bare (10-10)-oriented β-Si3N4 surface, W atom (in F4W; bonded to 4 F, and to 2 N of the surface) of reacted WF6 (split into F4W (on N) and 2 × F (on Si)), coverage 0.76 per nm²
functional: r²SCAN ΔSCF on r²SCAN+rVV10 geometries
remark: not checked against measurements; other products may be lower; less sure, as electrons probably drifted into a level that the hole pulls down; less sure for a transition metal in a compound
core-level W 4f7/2 binding-energy shift (relative to W bonded to 6 F in gaseous WF6): -4.09 eV
final-state (screening) part of the W 4f7/2 shift (relative to W bonded to 6 F in gaseous WF6): -2.89 eV

(101) surface of α-cristobalite SiO2 with a single-silanol density of 4.9 nm⁻², W atom (in Cl3HSW; bonded to 3 Cl and S, and to O of the surface) of the adsorbed product of the step O-WCl4* + H2S → O-WCl3(SH)* + HCl (earlier: WCl5 binds at O-H and loses Cl as HCl), coverage 0.61 per nm²
functional: HSE06 ΔSCF on r²SCAN+rVV10 geometries
remark: not checked against measurements; the product may have lower forms; about the mean of a spin-split line; less sure for a transition metal in a compound
core-level W 4f7/2 binding-energy shift (relative to W bonded to 6 F in gaseous WF6): -5.01 eV

dimerized (100) face of Si0.5Ge0.5, each dimer carrying OH on its silicon atom and H on its germanium atom, with the OH groups zigzagging from side to side along the row, W atom (in F5W; bonded to 5 F, and to O of the surface) of the adsorbed product of the step O-H* + WF6 → O-WF5* + HF, coverage 0.82 per nm²
functional: PBEsol ΔSCF on r²SCAN+rVV10 geometries
remark: not checked against measurements; one random arrangement of the alloy; the product may have lower forms; less sure, as electrons probably drifted into a level that the hole pulls down; less sure for a transition metal in a compound
core-level W 4f7/2 binding-energy shift (relative to W bonded to 6 F in gaseous WF6): -5.54 eV

HfO2(-111) (monoclinic, hydroxylated, 2.3 terminal OH nm⁻² + 2.3 bridging OH nm⁻²), W atom (in C10H24N3W; bonded to 3 N, and to 2 O of the surface) of the adsorbed product of the step O-H* + W(NtBu)2(NMe2)2 → O-W(NtBu)2(NMe2)* + HNMe2, coverage 0.76 per nm²
functional: r²SCAN ΔSCF on r²SCAN+rVV10 geometries
remark: not checked against measurements; the product may have lower forms; less sure for a transition metal in a compound
core-level W 4f7/2 binding-energy shift (relative to W bonded to 4 N in gaseous W(NtBu)2(NMe2)2): 0.58 eV
initial-state part of the W 4f7/2 shift (relative to W bonded to 4 N in gaseous W(NtBu)2(NMe2)2): 1.59 eV
final-state (screening) part of the W 4f7/2 shift (relative to W bonded to 4 N in gaseous W(NtBu)2(NMe2)2): -1.01 eV